crystal & symmetry & case & theory & remark & result \\
\hline
a-SiO$_{2}$ (4.1 OH/nm²) & - & reaction O-H* + InMe3 → O-InMe2* + CH4 (InMe3 = trimethylindium), cell footprint 1.45 nm², gas pressure set to 10 Pa & transition-state theory on HSE06-D3(BJ)//r2SCAN+rVV10 & not checked against measurements; one patch of a glass that a learned potential made; the slab has a lower form & E$_{a}$ for desorption of the gaseous product (Arrhenius, 250 °C) 0.07 eV; 250 °C desorption rate constant of the gaseous product, as log10(k/s⁻¹) 12.5 \\
amorphous indium gallium zinc oxide with an atomic ratio of In:Ga:Zn = 1:1:2 & - & O atom (bonded to 2 Ga and 1 Zn; 2.66 Å from the defect) at an O vacancy (charge +2; the missing O was bonded to 2 In and 1 Ga; nearest metals In at 2.2 Å, Ga at 2.5 Å, In at 2.5 Å, Zn at 3.4 Å and In at 3.9 Å) & LAK on r2SCAN geometries & such values missed their lab check; a learned potential made the glass; includes a lasting rearrangement of the glass & ¹⁷O NMR quadrupolar coupling parameter C_Q 4.50 MHz \\
pristine W(110) & - & reaction [C5H7O2]* + HfCp2Me2 → Me* + [C5H7O2]Hf(C5H5)2Me* (HfCp2Me2 = bis(cyclopentadienyl)dimethylhafnium) at a full inhibitor layer of acetylacetone (enol) (bound by Hacac → C5H7O2* + ½ H2; 2.7 per nm²), slab cell with a surface area of 1.48 nm² & rev-vdW-DF2//r2SCAN+rVV10 & not checked against measurements & reaction energy from the separated reactants to the adsorbed products 0.24 eV \\
hydroxylated monoclinic HfO2(-111), with 2.3 terminal OH and 2.3 bridging OH per nm² & - & surface Hf atom (bonded to 6 O, and to N of the adsorbate; 1.8 Å below the adsorbate-free surface's top heavy atom; one of 2 alike) beside the adsorbed product of the step O-H* + Hf(NEtMe)4 → O-Hf(NEtMe)3* + HNEtMe, coverage 0.76 per nm² & HSE06 ΔSCF on r2SCAN+rVV10 geometries & its lab check passed, but had no case like this; its calibration, in a metal, may not carry over; the product may have lower forms; less sure for a transition metal in a compound & Hf 4f7/2 binding energy (referenced to the vacuum level of the adsorbate-free surface, calibrated to one measured line) 21.29 eV \\
trimolybdenum silicide (Mo$_{3}$Si) & Pm$\bar{3}$n, #223 & unsupported 0.78-nm-thick nanosheet with (110) faces, made, 9-atomic-layer slab, Si termination on both surfaces, 300 K, current ∥ [001] & RPBE on rescaled r2SCAN geometries & not checked against measurements & G$_{ball}$/W 5.31 G₀/nm; ballistic electrical conductance divided by cross-section area 0.525 ×10¹⁵ S/m²; ballistic conductance per area normalized to the bulk value 0.653; σ/σ$_{bulk}$ in the constant relaxation time approximation with τ = τ$_{bulk}$ 0.376 \\
Al(CH$_{3}$)F$_{2}$ on the (111) surface of molybdenum & - & - & optB88-vdW//rev-vdW-DF2 & the same calculation in rev-vdW-DF2 missed its lab check & E$_{ads}$ (negative if bound) -2.94 eV; ΔE$_{form}$ (ref. Al(s), CH$_{4}$(g), HF(g), H$_{2}$(g)) -5.29 eV \\
a 3-layer stack of WS2 in AbA BcB CaC stacking & - & sites lettered from the bottom, anions in capitals & rev-vdW-DF2 & not checked against measurements & interplanar spacing across the van der Waals gap between layers 1 and 2 from the bottom 3.051 Å; interplanar spacing across the van der Waals gap between layers 2 and 3 from the bottom 3.051 Å \\
TiN(100) (clean surface) & - & bis(ethylcyclopentadienyl)ruthenium adsorbed on a full inhibitor layer of chlorotrimethylsilane (bound by SiMe3Cl → SiC3H9* + Cl*; 2.2 per nm²), slab cell with a surface area of 1.78 nm² & transition-state theory on rev-vdW-DF2//r2SCAN+rVV10 & not checked against measurements; with estimated vibrations & Arrhenius activation energy E$_{a}$,des for desorption of the intact molecule, T = 250 °C 0.59 eV; log10(k$_{des}$/s⁻¹) for molecular desorption at 150 °C 11.2; log10(k$_{des}$/s⁻¹) for molecular desorption at 250 °C 12.5 \\